First-principles data

| Formula | System | Theory | Remark | Result |
|---|---|---|---|---|
| adsorbate-free Cu(111) | O atom (bonded to S) of intact adsorbed MeSO3H, surface concentration Γ = 1.14 nm⁻² | PBEsol ΔSCF on r2SCAN+rVV10 geometries | not checked against measurements | core-level O 1s binding-energy shift (relative to O bonded to S in gaseous MeSO3H, after adding the adsorbate-free surface's work function) -1.44 eV |
| amorphous indium-gallium oxide (1:1 In:Ga) | O atom (neighbours Ga at 1.84 Å (which has 4 O), Ga at 2.01 Å (5 O), In at 2.08 Å (6 O); 2.77 Å from the defect) at an O vacancy (charge +2; the missing O was bonded to 2 In and 1 Ga; nearest metals In at 2.1 Å, In at 2.4 Å, Ga at 2.6 Å, Ga at 3.6 Å and In at 3.7 Å) | r2SCAN ΔSCF | not checked against measurements; a learned potential made the glass; includes a lasting rearrangement of the glass; without the cell's charged background, about 0.2 eV higher per unit of positive charge | O 1s BE shift vs. mean O BE of the defect-free film -0.61 eV |
| metal-insulator-metal stack (amorphous Al₂O₃, Mo(110) electrodes, O excess of 6.2 atoms/nm²) | O atom (bonded to 1 Al at 1.88 Å and 3 Mo at 2.06 to 2.17 Å; 1.2 Å outside the electrode's outer plane) in a stack | LAK ΔSCF on r2SCAN geometries | atoms' shifts narrowly missed their lab check; one small model of the interface; the stack has a lower, rebuilt form; the shift's zero is unsure by a few tenths of an eV | O 1s core-level shift with respect to the mean binding energy in a-Al₂O₃ 3–5.5 Å from the metal -1.20 eV |
| amorphous In-Ga oxide (In:Ga = 3:1) | O atom (neighbours In at 2.10 Å (which has 5 O), In at 2.16 Å (5 O), In at 2.22 Å (6 O); 3.62 Å from the defect) at an O vacancy holding one H (charge -1; as H on metal; the missing O was bonded to 3 In and 1 Ga; nearest metals In at 2.0 Å, Ga at 2.1 Å, In at 2.5 Å, In at 3.3 Å and In at 3.6 Å) | HSE06 ΔSCF on r2SCAN geometries | not checked against measurements; a learned potential made the glass; it may ionize in a larger cell; metals trap two of the electrons, and in HSE06 such forms are almost never as stable as charge +1; includes a lasting rearrangement of the glass; without the cell's charged background, about 0.2 eV higher per unit of positive charge | O 1s BE shift vs. mean O BE of the defect-free film -0.33 eV |
| amorphous HfO2 on amorphous SiO2 | O atom (bonded to 3 Hf at 2.04 to 2.09 Å; 2.2 Å from the defect's centre; 5.2 Å into the amorphous HfO2 from the interface) at an O vacancy (charge +1; spin moment 1 μB; 5.5 Å into the amorphous HfO2 from the interface) in a stack | r2SCAN ΔSCF on HSE06 geometries | atoms' shifts narrowly missed their lab check; one small model of the interface; the mean of any spin-split line | O 1s CLS vs. mean BE inside defect-free a-HfO₂ 0.21 eV |
| rutile SnO₂ | oxygen vacancy defect (Vac_O), charge 0, atom: O with 3 Sn at 2.07 to 2.08 Å, 2.9 Å from the defect | r2SCAN ΔSCF | such values missed their lab check | O 1s core-level shift relative to the perfect crystal -0.05 eV; O 1s BE shift due to initial-state effects, relative to the perfect lattice 0.17 eV; core-hole screening component of the oxygen 1s XPS chemical shift vs. the defect-free crystal -0.22 eV |
| amorphous Al₂O₃ film on amorphous SiO₂ | O atom (bonded to 2 Al at 1.71 to 1.76 Å with an angle of 128°; 3.6 Å from the defect's centre; 3.6 Å into the amorphous Al2O3 from the interface) at an O vacancy (charge -2; 4.4 Å into the amorphous Al2O3 from the interface) in a stack | r2SCAN ΔSCF on HSE06 geometries | atoms' shifts narrowly missed their lab check; one small model of the interface; includes a wider rearrangement of the stack | change in the same atom's O 1s binding energy on introducing the defect -2.44 eV |
| amorphous 1:3:2 indium-gallium-zinc oxide | O atom (of a hydroxyl; neighbours Ga at 1.88 Å (which has 4 O), In at 2.14 Å (5 O); H at 1.007 Å; 1.01 Å from the defect) at interstitial H (charge +1; as a hydroxyl; nearest metals Ga at 2.4 Å, In at 2.7 Å, In at 2.7 Å, Ga at 3.0 Å and Zn at 3.3 Å) | r2SCAN ΔSCF | a learned potential made the glass; without the cell's charged background, about 0.2 eV higher per unit of positive charge | O 1s BE shift vs. mean O BE of the defect-free film 1.23 eV |